{"compound": "dissociative attachment of a free electron to CrOF3 (gas phase, products CrOF2⁻ and F)", "method": "r2SCAN-D4//ωB97X-D3(BJ)", "remark": "not checked against measurements; the double hybrid and the other functionals disagree", "thermochemical onset at 0 K [eV]": 2.06}
{"compound": "gas-phase electron-impact dissociative ionization AlHFCl + e⁻ → H⁺ + AlFCl + 2e⁻", "method": "B2GP-PLYP-D3(BJ)//ωB97X-D3(BJ)", "remark": "not checked against measurements", "thermochemical onset at 0 K [eV]": 17.09}
{"compound": "gas-phase dissociative ionization e⁻ + MoO2(OEt) → MoO(OEt) + O⁺ + 2 e⁻", "method": "CCSD(T)//ωB97X-D3(BJ)", "remark": "not checked against measurements; a large triples correction", "thermochemical onset at 0 K [eV]": 19.94}
{"compound": "the gas-phase dissociative electron attachment e⁻ + SiPh(OMe) → Si(OMe) + Ph⁻", "method": "PBE0-D3(BJ)//ωB97X-D3(BJ)", "remark": "not checked against measurements", "thermochemical onset at 0 K [eV]": 2.66}
{"compound": "gas-phase ion-pair formation e⁻ + WO2(OH)(OtBu) → WO(OH)(OtBu)⁺ + O⁻ + e⁻", "method": "ωB97M-V//ωB97X-D3(BJ)", "remark": "not checked against measurements", "thermochemical onset at 0 K [eV]": 12.69}
{"compound": "gas-phase dissociative electron attachment e⁻ + ZnMe(nBu) → ZnMe + nBu⁻", "method": "ωB97M-V//ωB97X-D3(BJ)", "remark": "not checked against measurements", "thermochemical onset at 0 K [eV]": 2.97}
{"compound": "the gas-phase dissociative electron attachment e⁻ + ZnClI → ZnI⁻ + Cl", "method": "ωB97M-V//ωB97X-D3(BJ)", "remark": "not checked against measurements", "thermochemical onset at 0 K [eV]": 2.00}
{"compound": "gas-phase ion-pair formation e⁻ + Ta(NMe2)4 → Ta(NMe2)3⁺ + NMe2⁻ + e⁻", "method": "PBE0-D3(BJ)//ωB97X-D3(BJ)", "remark": "not checked against measurements", "thermochemical onset at 0 K [eV]": 8.01}
{"compound": "the gas-phase dissociative ionization e⁻ + SiF3(NH2) → SiF2(NH2)⁺ + F + 2 e⁻", "method": "r2SCAN-D4//ωB97X-D3(BJ)", "remark": "not checked against measurements", "thermochemical onset at 0 K [eV]": 14.52}
{"compound": "gas-phase dissociative ionization e⁻ + Ni(CO)3(SMe2) → Ni(CO)2(SMe2) + CO⁺ + 2 e⁻", "method": "r2SCAN-D4//ωB97X-D3(BJ)", "remark": "not checked against measurements", "thermochemical onset at 0 K [eV]": 15.21}
{"compound": "gas-phase dissociative ionization e⁻ + AlH(NMe2) → Al(NMe2)⁺ + H + 2 e⁻", "method": "r2SCAN-D4//ωB97X-D3(BJ)", "remark": "not checked against measurements", "thermochemical onset at 0 K [eV]": 9.70}
{"compound": "gas-phase dissociative electron attachment e⁻ + InMe(SiH3) → InMe⁻ + SiH3", "method": "B2GP-PLYP-D3(BJ)//ωB97X-D3(BJ)", "remark": "not checked against measurements", "thermochemical onset at 0 K [eV]": 0.96}
{"compound": "gas-phase ion-pair formation e⁻ + SiHEt2 → SiEt2⁺ + H⁻ + e⁻", "method": "ωB97M-V//ωB97X-D3(BJ)", "remark": "not checked against measurements", "thermochemical onset at 0 K [eV]": 9.45}
{"compound": "electron-capture-induced dissociation of vapor-phase Ge(OH) into OH and Ge⁻", "method": "r2SCAN-D4//ωB97X-D3(BJ)", "remark": "not checked against measurements", "thermochemical onset at 0 K [eV]": 2.79}
{"compound": "the gas-phase dissociative ionization e⁻ + Ni(CO)(CNMe) → Ni(CNMe) + CO⁺ + 2 e⁻", "system": "CNMe: methyl isocyanide", "method": "CCSD(T)//ωB97X-D3(BJ)", "remark": "not checked against measurements; some of this molecule's thresholds have a large triples correction", "thermochemical onset at 0 K [eV]": 16.16}
{"compound": "ion-pair production in the gas phase (e + BClBr2 → BBr2⁺ + Cl⁻ + e)", "method": "r2SCAN-D4//ωB97X-D3(BJ)", "remark": "not checked against measurements", "thermochemical onset at 0 K [eV]": 8.57}
{"compound": "gas-phase dissociative electron attachment e⁻ + SiCl2(NHMe2) → SiCl(NHMe2) + Cl⁻", "method": "CCSD(T)//ωB97X-D3(BJ)", "remark": "not checked against measurements", "thermochemical onset at 0 K [eV]": 0.92}
{"compound": "gas-phase dissociative electron attachment e⁻ + (SiMe2O)3 → C6H17O3Si3⁻ (SMILES [CH2][Si]1(C)O[Si](C)(C)O[Si](C)(C)O1) + H", "system": "parent molecule: hexamethylcyclotrisiloxane", "method": "PBE0-D3(BJ)//ωB97X-D3(BJ)", "remark": "not checked against measurements", "thermochemical onset at 0 K [eV]": 2.98}
{"compound": "gas-phase ion-pair formation e⁻ + Si(SiMe3)F3 → SiF3⁻ + SiMe3⁺ + e⁻", "method": "B2GP-PLYP-D3(BJ)//ωB97X-D3(BJ)", "remark": "not checked against measurements", "thermochemical onset at 0 K [eV]": 7.56}
{"compound": "electron-impact polar dissociation of ScI gas to I⁻ + Sc⁺", "method": "B2GP-PLYP-D3(BJ)//ωB97X-D3(BJ)", "remark": "not checked against measurements; a ground state's spin is unsure", "thermochemical onset at 0 K [eV]": 6.61}
{"compound": "the gas-phase dissociative ionization e⁻ + AlMe(hfac) → AlMe⁺ + hfac + 2 e⁻", "system": "hfac: hexafluoroacetylacetonato", "method": "PBE0-D3(BJ)//ωB97X-D3(BJ)", "remark": "not checked against measurements", "thermochemical onset at 0 K [eV]": 12.95}
{"compound": "reaction CF3CHF(g) + e⁻ → CF3CH(g) + F⁻(g)", "system": "parent molecule: 1,2,2,2-tetrafluoroethyl radical", "method": "ωB97M-V//ωB97X-D3(BJ)", "remark": "not checked against measurements", "thermochemical onset at 0 K [eV]": 1.88}
{"compound": "the gas-phase dissociative electron attachment e⁻ + V(NMe2)2 → V(NMe2)⁻ + NMe2", "method": "B2GP-PLYP-D3(BJ)//ωB97X-D3(BJ)", "remark": "not checked against measurements", "thermochemical onset at 0 K [eV]": 2.71}
{"compound": "gas-phase electron-impact dissociative ionization NH2Cl + e⁻ → Cl⁺ + NH2 + 2e⁻", "method": "r2SCAN-D4//ωB97X-D3(BJ)", "remark": "not checked against measurements", "thermochemical onset at 0 K [eV]": 15.48}